an extra Ir atom in borophosphosilicate glass with three B and two P to 14 Si, charge +1, mean over cells' lowest sites / r²SCAN (remark: this method missed its lab check; the glass is a bond-switching model) / nearest-neighbour distance from Ir 2.04 Å
an extra Ir atom in amorphous SiO2 with one OH group to six Si, charge +3, mean over cells' lowest sites / r²SCAN (remark: this method missed its lab check; the glass is a bond-switching model) / nearest-neighbour distance from Ir 2.05 Å